a-Ga<sub>2</sub>O<sub>3</sub>, Ga atom (bonded to 5 O at 1.85 to 2.24 Å), defect-free, melt-quenched sample 3 by LAK on r²SCAN geometries (remark: such values missed their lab check; a learned potential made the glass; the sign means little, as η is near 1) => ⁷¹Ga NMR quadrupolar coupling parameter C_Q -16.0 MHz
amorphous InGaZnO<sub>4</sub> with a low mass density of 5.53 g cm⁻³, Ga atom (bonded to 4 O; 2.51 Å from the defect) at interstitial H (charge +1; as a hydroxyl; nearest metals Zn at 2.4 Å, Ga at 2.5 Å, Ga at 2.5 Å, In at 2.6 Å and In at 3.0 Å) by LAK on r²SCAN geometries (remark: such values missed their lab check; a learned potential made the glass) => ⁷¹Ga NMR quadrupolar coupling parameter C_Q -27.1 MHz
a-InGaO (In:Ga = 1:5), Ga atom (bonded to 4 O; 2.55 Å from the defect) at interstitial H (charge +1; as a hydroxyl; nearest metals Ga at 2.4 Å, Ga at 2.5 Å, In at 2.7 Å, Ga at 2.8 Å and Ga at 3.0 Å) by HSE06 on r²SCAN geometries (remark: such values missed their lab check; a learned potential made the glass) => ⁷¹Ga NMR quadrupolar coupling parameter C_Q 17.0 MHz
a-GaZnO (Ga:Zn = 2:1), Ga atom (with a share of the trapped electrons; neighbours O at 1.84, 1.89 and 2.01 Å; nearest metal Ga at 2.42 Å; 2.49 Å from the defect) at an O vacancy holding one H (charge -1; as H on metal; the missing O was bonded to 3 Ga; nearest metals Ga at 1.8 Å, Ga at 2.4 Å, Ga at 2.5 Å, Ga at 2.6 Å and Zn at 3.0 Å) by HSE06 on r²SCAN geometries (remark: such values missed their lab check; a learned potential made the glass; metals trap two of the electrons, and in HSE06 such forms are almost never as stable as charge +1) => ⁷¹Ga NMR quadrupolar coupling parameter C_Q -32.5 MHz, EFG asymmetry parameter η 0.64
a-InGaO (In:Ga = 3:1), Ga atom (bonded to 4 O; 2.82 Å from the defect) at an O vacancy holding two H (charge 0; as two H on metals; the missing O was bonded to 1 In and 2 Ga; nearest metals Ga at 1.8 Å, In at 2.2 Å, Ga at 2.5 Å, Ga at 2.9 Å and Ga at 3.5 Å) by LAK on r²SCAN geometries (remark: such values missed their lab check; a learned potential made the glass; the sign means little, as η is near 1) => ⁷¹Ga NMR quadrupolar coupling parameter C_Q -10.0 MHz
a-GaZnO (Ga:Zn = 1:1), Ga atom (bonded to 4 O; 3.00 Å from the defect) at an O vacancy holding two H (charge +2; as one H on metal and a hydroxyl; the missing O was bonded to 2 Ga and 2 Zn; nearest metals Ga at 1.8 Å, Zn at 2.6 Å, Zn at 2.9 Å, Ga at 3.0 Å and Zn at 3.1 Å) by LAK on r²SCAN geometries (remark: such values missed their lab check; a learned potential made the glass) => ⁷¹Ga NMR quadrupolar coupling parameter C_Q -25.4 MHz
amorphous 4:2:3 indium-gallium-zinc oxide, Ga atom (bonded to 4 O at 1.84 to 1.86 Å), defect-free, melt-quenched sample 6 by LAK on r²SCAN geometries (remark: such values missed their lab check; a learned potential made the glass) => ⁷¹Ga NMR quadrupolar coupling parameter C_Q 16.2 MHz
amorphous 3:1:1 indium-gallium-zinc oxide, Ga atom (bonded to 4 O; 3.78 Å from the defect) at interstitial H (charge -1; as a hydroxyl; nearest metals Ga at 2.5 Å, In at 2.7 Å, In at 3.0 Å, In at 3.0 Å and In at 3.3 Å) by LAK on r²SCAN geometries (remark: such values missed their lab check; a learned potential made the glass; it may ionize in a larger cell; metals trap two of the electrons, and in HSE06 such forms are almost never as stable as charge +1; includes a lasting rearrangement of the glass; the sign means little, as η is near 1) => ⁷¹Ga NMR quadrupolar coupling parameter C_Q -23.6 MHz
amorphous In-Ga-Zn oxide (In:Ga:Zn = 1:2:1), Ga atom (bonded to 4 O; to 5 O without the defect; 2.94 Å from the defect) at interstitial H (charge +1; as a hydroxyl; nearest metals Zn at 2.4 Å, In at 2.6 Å, In at 2.6 Å, Ga at 2.9 Å and Ga at 3.0 Å) by DFT-r2SCAN (remark: such values missed their lab check; a learned potential made the glass) => ⁷¹Ga NMR quadrupolar coupling parameter C_Q 5.9 MHz, EFG asymmetry parameter η 0.65
amorphous 1:3:2 indium-gallium-zinc oxide, Ga atom (neighbours O at 1.82, 1.83 and 1.83 Å; H at 1.69 Å; nearest metal Zn at 2.98 Å; 1.69 Å from the defect) at an O vacancy holding two H (charge +2; as one H on metal and a hydroxyl; the missing O was bonded to 2 In, 1 Ga and 1 Zn; nearest metals Ga at 1.7 Å, In at 2.2 Å, Zn at 2.6 Å, In at 2.7 Å and Ga at 3.7 Å) by LAK on r²SCAN geometries (remark: such values missed their lab check; a learned potential made the glass) => ⁷¹Ga NMR quadrupolar coupling parameter C_Q 16.2 MHz, EFG asymmetry parameter η 0.34
amorphous 1:4:1 indium-gallium-zinc oxide, Ga atom (bonded to 4 O; 3.90 Å from the defect) at interstitial H (charge -1; as H on metal; nearest metals Ga at 1.5 Å, Zn at 1.7 Å, Ga at 2.9 Å, Ga at 3.3 Å and Ga at 3.4 Å) by LAK on r²SCAN geometries (remark: such values missed their lab check; a learned potential made the glass; usually not the lowest form at this charge; the sign means little, as η is near 1) => ⁷¹Ga NMR quadrupolar coupling parameter C_Q 21.5 MHz
amorphous 5:1:3 indium-gallium-zinc oxide, Ga atom (bonded to 4 O; 2.98 Å from the defect) at interstitial H (charge -1; as a hydroxyl; nearest metals Zn at 2.3 Å, Zn at 2.6 Å, Zn at 2.6 Å, In at 2.7 Å and Ga at 3.0 Å) by HSE06 on r²SCAN geometries (remark: such values missed their lab check; a learned potential made the glass; it may ionize in a larger cell; metals trap two of the electrons, and in HSE06 such forms are almost never as stable as charge +1) => ⁷¹Ga NMR quadrupolar coupling parameter C_Q -21.3 MHz
amorphous In-Ga-Zn oxide (In:Ga:Zn = 2:1:1), Ga atom (bonded to 5 O; 2.33 Å from the defect) at an O vacancy (charge +2; the missing O was bonded to 2 Ga and 1 Zn; nearest metals Zn at 2.0 Å, Ga at 2.2 Å, Ga at 2.3 Å, Ga at 2.5 Å and Ga at 3.3 Å) by HSE06 on r²SCAN geometries (remark: such values missed their lab check; a learned potential made the glass) => ⁷¹Ga NMR quadrupolar coupling parameter C_Q -16.1 MHz
a-GaZnO (Ga:Zn = 1:2), Ga atom (bonded to 4 O; 3.64 Å from the defect) at interstitial H (charge +1; as a hydroxyl; nearest metals Zn at 2.5 Å, Zn at 2.5 Å, Zn at 2.5 Å, Zn at 2.9 Å and Ga at 2.9 Å) by LAK on r²SCAN geometries (remark: such values missed their lab check; a learned potential made the glass) => ⁷¹Ga NMR quadrupolar coupling parameter C_Q 16.7 MHz
amorphous In-Ga-Zn oxide (In:Ga:Zn = 2:2:1), Ga atom (bonded to 4 O at 1.80 to 1.90 Å), defect-free, quenched sample 8 by DFT-r2SCAN (remark: such values missed their lab check; a learned potential made the glass) => ⁷¹Ga NMR quadrupolar coupling parameter C_Q 21.6 MHz, EFG asymmetry parameter η 0.34